compound, symmetry, functional, result
Ca5Cu2Sn5, Immm, DFT-r2SCAN, Re εr at 633 nm wavelength 6.8; imaginary part of the dielectric constant at a wavelength of 633 nm 14
Al2ZrSc, "P4/mmm, tetragonal", DFT-r2SCAN, volumetric mass density 4.09 g cm⁻³